When a neutral N-on-Cr antisite (8-fold site) in Cr8N (space group P42/mnm) (36-atom cell) is calculated with r²SCAN+rVV10 (remark: doubtful), the spin polarization near the Fermi level is -1.76 %, the net spin magnetization integrated over the cell is 3.407 μ_B and the largest on-site spin moment is 2.106 μ_B.
When cobalt-site gallium (site 5 of 5) in trigonal Co5Rh2Ru3 (space group P3m1, no. 156) (20% Ga substitution) is calculated with DFT (PBEsol), the spin polarization near the Fermi level is -4.57 % and the largest on-site spin moment is 1.754 μ_B.
We ran DFT (PBEsol) on indium-site sodium in hexagonal InNi3 (substitution level 1/6) (remark: doubtful: the average over energy may be far from the value at the Fermi level itself, and can even change the other way) and found that its spin polarization near the Fermi level is -29.12 %.
When Mo substituting for Hf (site 1 of 2) in CaHf4S8 (space group R-3m) (1 in 8) is calculated with DFT (PBEsol), the spin polarization near the Fermi level is 0.16 %.
We ran DFT (PBEsol) on the (10-10) facet of hexagonal InPdTb (space group P-62m, no. 189) (6.6 Å thick layer) and found that its spin polarization near the Fermi level is -72.21 % and its largest on-site spin moment is 5.845 μ_B.
We ran hybrid DFT (HSE06) on the (100) surface of PdNiAu6 (space group I4/mmm) (4.0 Å film) (remark: doubtful) and found that its spin polarization near the Fermi level is 1.89 %.
We ran DFT (r2SCAN) on the (100) facet of tetragonal Ni2Co5Fe (space group I4/mmm, no. 139) (3.5 Å thick layer) (remark: doubtful) and found that its spin polarization near the Fermi level is -56.56 %.
When the (110) facet of tetragonal Ga5Co4Rh (space group P4/mmm, no. 123) (6.1 Å thick layer) is calculated with DFT (PBEsol) (remark: doubtful), the spin polarization near the Fermi level is -29.96 %.
When a neutral missing oxygen atom (next to 2 Hf) in trigonal VHf2Ba3O9 (space group P-3m1, no. 164) (30 atoms/cell) is calculated with DFT-LDA, the spin polarization near the Fermi level is 80.61 %, the net spin magnetization integrated over the cell is 3.574 μ_B and the largest on-site spin moment is 1.439 μ_B.
We ran DFT (PBEsol) on chromium-site vanadium in rhombohedral SnRu2Cr (space group R-3m, no. 166) (substitution level 1/8) and found that its spin polarization near the Fermi level is 10.96 %, its net spin magnetization integrated over the cell is 2.323 μ_B and its largest on-site spin moment is 2.419 μ_B.
When tantalum-site iron in rock-salt TaC (substitution level 1/16) is calculated with DFT (r2SCAN), the spin polarization near the Fermi level is -1.29 %.
When neutral scandium on the vanadium site in cubic VScF6 (space group Fm-3m, no. 225) (32 atoms/cell) is calculated with r²SCAN+rVV10 (remark: doubtful: the run may have ended in a false, metastable or unconverged electronic or spin state), the spin polarization near the Fermi level is 100 %.